Calculated properties

clean β-Ga2O3(010) surface, surface Ga atom (bonded to 5 O; 1.7 Å below the adsorbate-free surface's top heavy atom) beside reacted AlMe3 (split into C2H6Al (on Ga and O) and CH3 (on Ga)), coverage 0.73 per nm² by PBEsol ΔSCF on r2SCAN+rVV10 geometries (remark: its lab check passed, but had no case like this; the surface is metastable, as it has a lower form; other products may be lower) → binding energy offset of the gallium 2p3/2 photoemission peak from the substrate's own peak 0.42 eV